DFT results

Q: What does r²SCAN+rVV10 give for the Cu(111) surface carrying 9.1 adsorbed nitrogen atoms per nm², with no termination before adsorption (surface unit cell of 0.66 nm²) (remark: a rebuilt layer, which a real surface needn't reach; from a provisional projection)?
A: The mean N–Cu pair ICOHP for added N located more than 0.6 Å below the topmost of its 5 bonded Cu is -2.88 eV and the ICOBI_avg(N–Cu) for introduced N bound to 5 Cu (the highest of them more than 0.6 Å above that N) is 0.39.